| Compound | Functional | Remark | Form. energy [eV per atom] |
|---|---|---|---|
| non-crystalline Si$_{14}$Ga$_{13}$Te$_{73}$ | r2SCAN+D3 | a learned potential made the glass | -0.055 |
| non-crystalline 35.4La$_2$O$_3$–46.2SiO$_2$–18.5Al$_2$O$_3$ (mol%) | DFT (r2SCAN) | a learned potential made the glass | -3.368 |
| amorphous Si58Y31Al11 oxide | DFT (r2SCAN) | a learned potential made the glass | -3.210 |
| amorphous As14Ge6Te80 | r2SCAN+D3 | a learned potential made the glass | 0.102 |
| non-crystalline Si$_{0.54}$Mg$_{0.4}$Ti$_{0.06}$O$_{1.067}$N$_{0.356}$ | DFT (r2SCAN) | a learned potential made the glass | -2.427 |
| amorphous Ge22Si5Se73 | r2SCAN+D3 | a learned potential made the glass | -0.174 |
| amorphous Ga13Ge12Si8S67 | r2SCAN+D3 | a learned potential made the glass | -0.456 |
| non-crystalline Si$_{0.79}$Al$_{0.21}$O$_{1.048}$N$_{0.564}$ | DFT (r2SCAN) | a learned potential made the glass | -2.195 |
| amorphous Al54Si23Sr23 oxide | DFT (r2SCAN) | a learned potential made the glass | -3.153 |
| non-crystalline Si$_{10}$Ge$_8$Ga$_7$Te$_{75}$ | r2SCAN+D3 | a learned potential made the glass | -0.006 |
| amorphous Ge26Te74 | r2SCAN+D3 | a learned potential made the glass | 0.066 |
| non-crystalline Ge$_{31}$Se$_{69}$ | r2SCAN+D3 | a learned potential made the glass | -0.169 |